Simulation summary

Task: estimate the DFT (r2SCAN) result for Al2O3 (R-3c) (corundum-type structure, in compression along [2-1-10], other stresses relaxed).
Answer: Young's modulus E in the linear elastic regime 434 GPa

Task: estimate the ωB97M-V/SMD//B3LYP-D4 with 12 explicit outer waters result for the aqueous half-reaction [RuOF4(H2O)] + 2 e⁻ ⇌ [RuF4(OH)2]²⁻ (remark: the method's mean absolute error on like measurements is 0.19 V; spin-contaminated).
Answer: standard electrode potential vs SHE 2.07 V